RhAl(110) surface (Al/Rh-terminated) containing one Rh_Al defect at a depth of 2.2 Å; rev-vdW-DF2 (remark: this method missed its lab check on pure metals); substitutional formation energy E_form (Rh supplied by solid rhodium, Al removed to solid aluminum) 3.01 eV; segregation energy E_seg with respect to the same type of site at a depth of 4.3 Å (negative if this site is favoured) -0.08 eV
Sb_Zr substitutional defect in amorphous Cu50Zr50, avg. over sites; RPBE on r²SCAN geometries (remark: not checked against measurements; a learned potential made the glass; only 1 site gave a value); E_sub with μ_Sb and μ_Zr set to the bulk elements -0.39 eV
W(100) slab with a single Sc-for-W substitution at 3.1 Å depth; RPBE on rescaled rev-vdW-DF2 geometries (remark: the same calculation in rev-vdW-DF2 missed its lab check on pure metals); substitutional formation energy E_form (Sc supplied by solid scandium, W removed to solid tungsten) 0.28 eV; segregation energy E_seg with respect to the same type of site at a depth of 4.6 Å (negative if this site is favoured) -0.50 eV
W_Zr substitutional defect in amorphous Ni50Zr50, avg. over sites; PBEsol on r²SCAN geometries (remark: not checked against measurements; a learned potential made the glass; only 2 sites gave a value); E_sub with μ_W and μ_Zr set to the bulk elements 1.01 eV
single In-for-Ni substitution 1.4 Å under the terminating Al plane of NiAl(100), structural relaxation displaces indium from the site; rev-vdW-DF2 (remark: this method missed its lab check on pure metals; the clean slab may be magnetic; metastable, as the impurity lies over 1 eV lower away from the site); In-for-Ni substitutional energy with μ(In) = E(InH3, gas) − (3/2)E(H2, gas) and μ(Ni) = E(FM bulk Ni) per atom 0.25 eV
Zn_Cu substitutional defect in amorphous Cu50Ta50, avg. over sites; DFT-r2SCAN (remark: not checked against measurements; a learned potential made the glass; only 2 sites gave a value); E_sub with μ_Zn and μ_Cu set to the bulk elements -0.10 eV
Ge in place of one Ti atom 1.3 Å below the Si-terminated C49-TiSi2(021) surface, axes a < c < b, Ge relaxes off the site; r²SCAN+rVV10 on rescaled rev-vdW-DF2 geometries (remark: the same calculation in rev-vdW-DF2 missed its lab check on pure metals; the real surface would probably be partly covered by its own adatoms; a host atom moved far off its site); substitutional formation energy E_form (Ge supplied by solid germanium, Ti removed to solid titanium) 2.89 eV
Hf-site V in amorphous Hf41Si11N48, avg. over sites; DFT-r2SCAN (remark: not checked against measurements; a learned potential made the glass); E_sub with μ_V and μ_Hf set to the bulk elements 1.55 eV
Pt_Si defect 4.5 Å beneath the Mo/Si-terminated tetragonal MoSi2(110) surface; BEEF-vdW on rescaled rev-vdW-DF2 geometries (remark: the same calculation in rev-vdW-DF2 missed its lab check on pure metals); substitutional formation energy E_form (Pt supplied by solid platinum, Si removed to solid silicon) 2.37 eV
Rh in place of one Al atom in the top plane of the Al/Co-terminated CoAl(110) surface; rev-vdW-DF2 (remark: this method missed its lab check on pure metals); substitutional formation energy E_form (Rh supplied by solid rhodium, Al removed to solid aluminum) 1.71 eV; segregation energy E_seg with respect to the same type of site at a depth of 4.1 Å (negative if this site is favoured) -0.46 eV
Zn_W substitutional defect in amorphous Ta40W35Si25, avg. over sites; RPBE on r²SCAN geometries (remark: not checked against measurements; a learned potential made the glass; only 2 sites gave a value); E_sub with μ_Zn and μ_W set to the bulk elements 0.35 eV
Ge on Nb's site in amorphous NbN, mean over sites; RPBE on r²SCAN geometries (remark: not checked against measurements; a learned potential made the glass); E_sub with μ_Ge and μ_Nb set to the bulk elements 2.72 eV